DFT results

Crystal, Space group, Case, Method, Remark, Result
K₂Se₂S, "Cmc2₁, orthorhombic", H interstitial defect, the study of a defect in HSE06 (on r2SCAN+rVV10's structures), -, "defect's donor level by HSE06, below the conduction-band bottom 1.20 eV; defect's acceptor level by HSE06, above the valence-band top 1.06 eV; defect's deepest level by HSE06, from the nearer band edge 0.74 eV"
Mg3AlP3, P21/c, P vacancy, the study of a defect in HSE06 (on r2SCAN's structures), -, "defect's donor level by HSE06, below the conduction-band bottom 0.35 eV; defect's acceptor level by HSE06, above the valence-band top 2.38 eV; distance of the anion vacancy's deepest level from a band edge, by HSE06 0.90 eV"
InCa₃P₃, "Pnma, orthorhombic", missing P atom, a hydrogen-like model (on r2SCAN's band mass), a hydrogen-like estimate, "defect's donor level by HSE06, below the conduction-band bottom 0.01 eV"
KCsS₃, "Cmc2₁, orthorhombic", H interstitial defect, the study of a defect in HSE06 (on r2SCAN+rVV10's structures), -, "defect's donor level by HSE06, below the conduction-band bottom 1.87 eV; defect's acceptor level by HSE06, above the valence-band top 1.47 eV; defect's deepest level by HSE06, from the nearer band edge 1.03 eV"